Calculated properties

crystal	space group	case	method	elastic constant C33 [GPa]	elastic constant C44 [GPa]	Poisson's ratio (Hill average)	longitudinal speed of sound in a polycrystal [km/s]	transverse speed of sound in a polycrystal [km/s]	elastic Debye temperature [K]	measured
rhombohedral Sc₄NiAu₂Ga	R3̄m, no. 166	-	PBEsol	187.9	35.71	0.343	4.447	2.173	277.7	-
tetragonal AgGaSe₂	P4₂/m, no. 84	-	HSE06	39.93	1.71	0.229	1.639	0.972	98.47	AgGaSe2 (chalcopyrite, I-42d): Debye temperature = 156 K
Nb4Au3	P6/mmm	-	PBEsol	362.2	79.12	0.335	4.787	2.383	307.0	-
tetragonal Na₂MgH₄	I4/mmm, no. 139	-	HSE06	60.11	27.18	0.195	6.720	4.138	588.5	-
tetragonal Ni₅GaP	P4/mmm, no. 123	same cell size and shape as Pd₅GaP	r²SCAN	73.41	29.34	0.128	3.503	2.288	304.4	-
tetragonal OsPd₈	I4/mmm, no. 139	-	PBEsol	290.6	105.1	0.346	4.938	2.396	329.1	-
La4Sn3	R-3	on the lattice of La4Zn3	r²SCAN	113.2	21.85	0.356	3.916	1.851	205.8	-
rhombohedral Mg₅BeSSe₅	R3, no. 146	-	r²SCAN	87.07	19.37	0.330	5.096	2.568	297.6	-
V3NbMn2	P4/mmm	-	PBEsol	257.8	69.34	0.365	6.394	2.950	423.4	-
SrMg4Ge3	P4/mmm	-	HSE06	109.7	42.19	0.188	5.401	3.349	388.1	-
hexagonal Hf₂NbB₆	P6/mmm, no. 191	-	r²SCAN	439.2	253.2	0.167	7.694	4.864	748.8	-
Hf6Zn7	R-3m	-	PBEsol	198.4	58.13	0.284	4.169	2.291	296.8	-